## an O vacancy near the interface of HfO2/SiO2 on Si(001), 4.6 Å into the amorphous HfO2 from interface 3, the second interface of SiO2 with HfO2, at a site bonded to 3 Hf
HSE06 results
remark: one site in one model; shallow levels aren't counted; includes a wider rearrangement of the stack; a lower structure may be missing
stable defect charge at EF − EV = 0, with EV that of Si: 2 e
equilibrium defect charge for the Fermi level at EC of Si: 0.00 e